Compound & System & Theory & Remark & Result \\
\hline
(2×2)-O_hcp/Ru(0001) at θ_O = 0.25 & O atom (bonded to C, and to Ru of the surface; one of 3 alike) of intact adsorbed tricarbonyl(2,3-dimethylbutadiene)ruthenium, at a coverage of 0.99/nm² & r2SCAN ΔSCF on r2SCAN+rVV10 geometries & its lab check passed, but had no case like this; at best metastable, as a reacted form is lower & core-level O 1s binding energy (from the Fermi level, calibrated to one measured line) 531.11 eV \\
amorphous SiO2 surface with OH at an areal density of 4.1 nm⁻² & surface O atom (bonded to Si, and to Al of the adsorbate; 0.4 Å below the adsorbate-free surface's top heavy atom) beside reacted Al(NMe2)3 (turned into C6H20AlN3 (with H2 from the slab, on O)), at a coverage of 0.69/nm² & HSE06 ΔSCF on r2SCAN+rVV10 geometries & its lab check passed, but had no case like this; one small patch, and a learned potential made the glass; the surface is metastable, as it has a lower form; other products may be lower & core-level O 1s binding energy (from the vacuum level of the adsorbate-free surface, calibrated to one measured line) 537.25 eV; core-level O 1s binding-energy shift (relative to the substrate's own line) -0.92 eV \\
hydroxylated monoclinic HfO2(001) surface (7.6 bridging OH/nm²) & surface O atom (bonded to H and 2 Hf, and to Hf of the adsorbate; level with the adsorbate-free surface's top heavy atom) beside the adsorbed product of the step O-H* + Hf(NEtMe)4 → O-Hf(NEtMe)3* + HNEtMe, at a coverage of 0.95/nm² & r2SCAN ΔSCF on r2SCAN+rVV10 geometries & its lab check passed, but had no case like this; the product may have lower forms & core-level O 1s binding energy (from the vacuum level of the adsorbate-free surface, calibrated to one measured line) 537.26 eV; core-level O 1s binding-energy shift (relative to the substrate's own line) 1.96 eV; initial-state part of the O 1s shift (relative to the substrate's own line) 1.04 eV; final-state (screening) part of the O 1s shift (relative to the substrate's own line) 0.92 eV \\
bare TiN(100) & O atom (bonded to H and C, and to Ti of the surface) of intact adsorbed tBuCOOH, coverage 0.86 per nm² & RPBE ΔSCF on r2SCAN+rVV10 geometries & its lab check passed, but had no case like this; at best metastable, as a reacted form is lower & core-level O 1s binding energy (from the Fermi level, calibrated to one measured line) 533.04 eV \\